formula & system & functional & remark & Cl 2p3/2 BE shift (reference: Cl attached to Al in AlCl3 vapor) [eV] \\
\hline
Si(100)-(2×1), with one F on each dimer atom & Cl atom (bonded to Al; Cl-Al 2.07 Å) of intact adsorbed AlCl3, coverage 0.85 per nm² & HSE06 ΔSCF on r2SCAN+rVV10 geometries & not checked against measurements; at best metastable, as a reacted form is lower & -1.27 \\